{"formula": "clean (0001) surface of ruthenium", "case": "reaction [C4H7O]* + Ru(dmbd)(CO)3 → [C4H7O]Ru(dmbd)(CO)2* + CO (Ru(dmbd)(CO)3 = tricarbonyl(2,3-dimethylbutadiene)ruthenium) at a full inhibitor layer of butanal (bound by butanal → C4H7O* + ½ H2; 3.8 per nm²), 1.57 nm² of surface per supercell", "xc": "rev-vdW-DF2//r2SCAN+rVV10", "remark": "not checked against measurements; from a constrained structure, not a true saddle; the constraint may raise the top; the products lie above the transition state", "apparent barrier (transition state vs. separated reactants) [eV]": 1.93}
{"formula": "β-Si3N4(0001) with 6.0 NH2 and 6.0 NH per nm²", "case": "band of the N-H stretch of hydrogen-bonded NH2 bonded to two Si (the higher in wavenumber of 2 such; one mode per cell) at the reacting site before the step N-MoCl4* + NH3 → N-MoCl3(NH2)* + HCl (earlier: MoCl5 binds at N-H and loses Cl as HCl; one surface proton had also moved), 1.5 nm² cell", "xc": "rev-vdW-DF2", "avg. bond length (stretching bonds) [Å]": 1.046}
{"formula": "gas-phase dissociative electron attachment e⁻ + B(allyl)Cl2 → BCl2⁻ + allyl", "xc": "r2SCAN-D4//ωB97X-D3(BJ)", "remark": "not checked against measurements", "thermochemical onset at 0 K [eV]": 2.28}
{"formula": "reaction RuF₆(g) → RuF₅(g) + F(g)", "xc": "B2GP-PLYP-D3(BJ)//ωB97X-D3(BJ)", "remark": "not checked against measurements", "ΔE_diss(0 K) [eV]": 1.95}